DFT results

According to PET-OMat-S (machine-learned potential), an ultrathin sheet of BGeTe has an average in-plane Young's modulus of the sheet of 99.75 N/m. According to rSCAN, monoclinic ordered Zn<sub>0.75</sub>Hg<sub>0.25</sub>S<sub>0.25</sub>Se<sub>0.5</sub>Te<sub>0.25</sub> in Pm (remark: doubtful: it includes the strain energy of another functional's geometry) has a ΔE<sub>f</sub> of -0.59 eV atom⁻¹. According to PET-OMAD-S (machine-learned potential), hexagonal Ti<sub>2</sub>Al<sub>3</sub>C<sub>4</sub> in P6<sub>3</sub>/mmc has a C<sub>44</sub> of 160.0 GPa, a Poisson's ratio (Hill) of 0.211, a longitudinal wave velocity of the polycrystalline aggregate of 9.963 km/s, a transverse sound velocity v<sub>t</sub> of the polycrystalline aggregate of 6.028 km/s and a Debye temperature (elastic) of 901.1 K. According to PET-OMAD-S (machine-learned potential), trigonal TiSiC<sub>2</sub> in P3m1 (remark: without LO-TO splitting) has an ω<sub>max</sub>(Γ) of 820 cm⁻¹.